Compound, Symmetry, System, Functional, Remark, Result
gas-phase abstraction Sc(Me-amd)Cp2 + CH3 → Sc(CH3NC(CH2)NCH3)Cp2 + CH4, -, "Me-amd: N,N'-dimethylacetamidinate", transition-state theory with Eckart tunneling on ωB97M-V//ωB97X-D3(BJ), not checked against measurements, log₁₀ of the second-order rate constant (cm³ molecule⁻¹ s⁻¹) in the infinite-pressure limit at 100 °C -19.4; log₁₀ of the second-order rate constant (cm³ molecule⁻¹ s⁻¹) in the infinite-pressure limit at 200 °C -18.4; log₁₀ of the second-order rate constant (cm³ molecule⁻¹ s⁻¹) in the infinite-pressure limit at 300 °C -17.7; log₁₀ of the second-order rate constant (cm³ molecule⁻¹ s⁻¹) in the infinite-pressure limit at 400 °C -17.2
rock-salt magnesium oxide, -, "N-N pair (N_O–N_O), charge +2, spin 1, about D2h symmetry, nucleus: O with 6 Mg at 2.06 to 2.17 Å, 3.41 Å from the atom with the most spin, mean of 8 alike", PBEsol on HSE06 geometries, -, ¹⁷O isotropic hyperfine coupling constant -0.40 MHz; uniaxial hyperfine constant b of the oxygen-17 nucleus (A∥ = a + 2b) -0.46 MHz; e²qQ/h for ¹⁷O -0.79 MHz; atomic spin population (Voronoi partitioning) 0.004 electrons
the gas-phase dissociative electron attachment e⁻ + BCl2(NiPr2) → BCl(NiPr2)⁻ + Cl, -, -, ωB97M-V//ωB97X-D3(BJ), not checked against measurements, thermodynamic energy threshold E_thr at 0 K 4.56 eV
entrance-channel complex of the gas-phase AlH(CH₃)₂ + Br → AlH(CH₂)(CH₃) + HBr abstraction, -, 2S+1 = 2, ωB97X-D3(BJ), -, "entropy with respect to the infinitely separated reactants (298 K, 1 bar) -99.7 J/(mol K); r_Al–Br (extra reactant–reactant bond) 2.28 Å; Mayer bond order of the additional Al–Br bond between the two reactants 1.07; overall charge on the first reactant's atoms by Hirshfeld (stockholder) partitioning 0.24 e; spin density summed over the first reactant's atoms 0.96"
amorphous SiO₂ with a surface concentration of 1.4 free –OH sites/nm², -, "etch step (*O)3Si(OH) + H2O(g) → (*O)2Si(OH)2 + *OH (H2O breaking the Si-O back bond), four-coordinate Si site, Si-O = 1.62/1.63/1.65/1.66 Å in the initial state, 1.66 Å bond dissociates, 1.45 nm² periodic cell", r²SCAN+rVV10, "one patch of a glass that a learned potential made; one site of one small amorphous model; the surface is metastable, as it has a lower form; charges from the smooth valence density", total Bader charge Q of the gas-derived atoms in the adsorbed-product structure -0.12 e
a-GaZnO (Ga:Zn = 1:2), -, "O atom (bonded to 4 Zn; 2.63 Å from the defect) at an O vacancy holding two H (charge 0; as two H on metals; the missing O was bonded to 1 Ga and 3 Zn; nearest metals Ga at 1.7 Å, Zn at 2.2 Å, Zn at 2.4 Å, Zn at 2.5 Å and Zn at 3.3 Å)", r²SCAN, not checked against measurements; a learned potential made the glass; includes a lasting rearrangement of the glass; with the core hole its sign may differ, "O 1s binding energy shift in the initial-state approximation, relative to the O mean in the pristine film -0.32 eV; O 1s BE shift (initial state only, same atom, defective minus pristine) 0.38 eV"
gaseous GaH3(NHMe2), -, name: (dimethylamine)trihydridogallium, binary-encounter-Bethe (BEB) theory on G0W0 levels//ωB97X-D3(BJ), not checked against measurements, E(σ_max) for electron-impact ionization 74 eV
free-standing (110) slab of tetragonal (P42/nmc) ZrO₂ with 6 cation layers, -, "indexed using lattice constants 3.6 × 3.6 × 5.2 Å, O-to-N exchange, 1 × (3 O out, 2 N in) per face per lateral cell of 26 Å²", r²SCAN+rVV10, not checked against measurements; the bare film is only metastable; it may have no barrier to the lower form; only metastable, "reaction energy per 3 O replaced by 2 N in the bare film, consuming NH₃ and releasing H₂O (negative if favorable) 4.988 eV; ionization potential change ΔI compared with the bare slab (bulk valence band top to vacuum level, both faces averaged) 0.19 eV"
first transition state in the aqueous cleavage of the Si-O bond of Si(CH2CH2CF3)(CH3)2-OSiH3 (a cluster model of a silylated oxide or low-k film) by F⁻, -, "3 further explicit waters, etchant at 1 mol/L, associative path; at this point: Si-F forms", B3LYP-D4/C-PCM, -, Si–O_LG distance (LG: leaving group) 1.754 Å; magnitude of the imaginary frequency ν‡ 107 cm⁻¹; silicon–fluorine separation along the forming bond 2.303 Å; ∠(incoming group···central atom–leaving group) 172 degrees
clean Rh(111) surface after uptake of 8.0 N atoms/nm², -, 0.75 nm² surface cell, rev-vdW-DF2//r²SCAN+rVV10, r2SCAN+rVV10 missed its lab check on level shifts; r2SCAN+rVV10's magnetism here may be an artefact, electron work function 6.17 eV; ΔΦ relative to the unmodified surface 0.73 eV
H-covered InN(0001) with a 2×2 N-adatom reconstruction, -, "reaction CH3(g) + H* → CH4(g) (abstraction by a radical) at a surface N adatom, 1.30 nm² surface cell", transition-state theory on HSE06-D3(BJ)//r²SCAN+rVV10, r2SCAN+rVV10 missed its lab check on barriers; a higher saddle may lie on the way; an electron probably moves on adsorption; the barrier may be largely the molecule's release from another site; the surface has already gained unpaired spins, log10 of the rate constant in s⁻¹ from the adsorbed state at 400 °C 4.5; log10 of the rate constant in s⁻¹ from the adsorbed state at 550 °C 6.2; log10 of the rate constant in s⁻¹ from the adsorbed state at 700 °C 7.3
one Si atom on free-standing graphene with a single C vacancy whose 3 rim atoms are replaced by N, -, -, r²SCAN+rVV10, r2SCAN+rVV10 missed the one such barrier measured, ETS for permeation (relative to the free atom) -3.57 eV; TS energy for passing through the layer relative to the pristine-layer adatom -3.00 eV
clean rutile SnO₂(110) surface after O → 2 Br exchange at 1.6 O sites per nm², -, "reaction O(surface) + Br2(g) → 2 Br(surface) + 1/2 O2(g), 1.29 nm² surface cell", RPBE//r²SCAN+rVV10, not checked against measurements; sensitive to the slab's thickness, ΔEr averaged over coverage from 0 to this value -0.13 eV
"bare, unpassivated (101̄0) AlN", -, "C atom (in C2H6N; bonded to 3 H and N; one of 2 alike) of reacted Ta(NMe2)5 (split into C8H24N4Ta (on Al and N) and C2H6N (on Al)), surface coverage 0.59 nm⁻²", PBEsol ΔSCF on r²SCAN+rVV10 geometries, "its lab check passed, but had no case like this; other products may be lower", "C 1s BE (vs. E_vac of the adsorbate-free surface, one-point calibration to experiment) 290.11 eV"
non-crystalline Ga₂O₃, -, "Ga atom (bonded to 4 O; 3.25 Å from the defect) at an O vacancy holding two H (charge +2; as one H on metal and a hydroxyl; the missing O was bonded to 3 Ga; nearest metals Ga at 1.8 Å, Ga at 1.8 Å, Ga at 2.3 Å, Ga at 2.9 Å and Ga at 3.3 Å)", r²SCAN, such values missed their lab check; a learned potential made the glass, ⁷¹Ga quadrupolar coupling constant C_Q -13.4 MHz; EFG tensor asymmetry 0.62
alpha-Al2O3, R-3c, "interstitial Fe, charge +1, 3 unpaired electrons, no free-carrier scattering, 1e20 defects/cm³, 300 K, relaxation-time approximation", PBEsol (partly with r²SCAN force constants) + T-matrix and Boltzmann transport, the same calculation in r2SCAN missed its lab check on dopants that give free carriers; the defect's scattering is probably a little low; leaves out scattering by the defect's spin or reorientation; sensitive to a small gap between the defect's levels, frequency below which phonons contribute 50% of κL 4.0 THz; phonon mean free path (MFP) at which cumulative κ reaches 50% of the total 44 nm
gaseous [AlF3]2, -, name: aluminium trifluoride dimer, binary-encounter-Bethe (BEB) theory on G0W0 levels//ωB97X-D3(BJ), not checked against measurements, "k_ion (Maxwellian electrons, kBT = 2 eV) 1.7e-17 m³/s; k_ion (Maxwellian electrons, kBT = 3 eV) 3.5e-16 m³/s; k_ion (Maxwellian electrons, kBT = 5 eV) 4.6e-15 m³/s; k_ion (Maxwellian electrons, kBT = 10 eV) 4.1e-14 m³/s"
near-interfacial nitrogen vacancy in the Si₃N₄/GaN(11̄00) system, -, "distance to interface 2 = 2.5 Å, in a-Si₃N₄, Si coordination number 3", TASK, one site in one model; the same calculation in HSE06 missed its lab check, +1/0 CTL relative to the GaN VBM 2.89 eV
amorphous In-Ga oxide (In:Ga = 1:5), -, "O atom (bonded to 3 Ga; 3.39 Å from the defect) at interstitial H (charge +1; as a hydroxyl; nearest metals Ga at 2.3 Å, Ga at 2.5 Å, In at 2.8 Å, Ga at 2.8 Å and In at 3.3 Å)", HSE06 on r²SCAN geometries, such values missed their lab check; a learned potential made the glass; includes a lasting rearrangement of the glass, nuclear quadrupole coupling constant C_Q of ¹⁷O 4.18 MHz
"dicobalt hexacarbonyl tert-butylacetylene adsorbed on Si(100)-(2×1), with one NH2 and one H on each dimer, and every NH2 on the same side of the row", -, associative (non-dissociative) adsorption at 0.42 nm⁻², r²SCAN+rVV10, -, "deformation energy of the substrate 0.04 eV; molecular deformation energy on adsorption 0.03 eV; interaction energy (E_int) of the distorted fragments, adsorbate and surface -0.80 eV; ΔEc,nl on adsorption (nonlocal dispersion term) -0.51 eV"
Al(CH₃)F* → Al(CH₃)* + F* step on Al-terminated D0₂₃-ZrAl₃(110), -, -, rev-vdW-DF2, -, "Al–F distance in the transition state, breaking bond 3.37 Å; magnitude of the TS imaginary frequency with the slab atoms held fixed 73 cm⁻¹; net QTAIM charge on the adsorbate in the transition state -0.96 e; ZPE correction to the forward barrier -0.02 eV"
bilayer of GaSe-type Ga2SSe (Se-Ga-Ga-S from the bottom) on GaSe sliding from AbbA BccB to AbbA CaaC stacking, -, "stacking sequence read from the bottom up, capital letters denote anions, lattice-matched by strain", optB86b-vdW, not checked against measurements; sensitive to the choice of valence shells, interlayer binding energy (in AbbA CaaC stacking) 18.84 meV/Å²; sliding barrier (out of AbbA CaaC stacking) 13.99 meV per unit cell; sliding barrier per area (out of AbbA CaaC stacking) 1.163 meV/Å²; sliding barrier (out of AbbA BccB stacking) 13.60 meV per unit cell; peak interlayer shear stress (out of AbbA CaaC stacking) 271 MPa
bixbyite indium oxide, #206, "vacancy-Sn pair (V_In–Sn_In), charge-state-specific ground-state geometry", r²SCAN, not checked against measurements, "lowest principal value of the elastic dipole tensor for q = -2, EF = E_VBM (positive = expansive) 0.0 eV; middle eigenvalue of the elastic dipole tensor, charge state -2, EF at the valence band maximum (positive for lattice expansion) 1.9 eV; largest eigenvalue of the defect force-dipole tensor at charge -2, with the Fermi level at the valence band edge (positive when the defect expands the lattice) 7.5 eV"
tetragonal MgZnSe₂, #115, "Ca on the Zn site (Ca_Zn), alloy with ordered site occupancies", r²SCAN+rVV10, -, Bader charge on Ca for defect charge state q = 0 1.48 e